First-principles data

formula; symmetry; system; theory; bulk resistivity at room temperature [micro-ohm cm]
CaAu2Ge2; I4/mmm; on the lattice of CaPd2Ge2; DFT-PBEsol; 15.4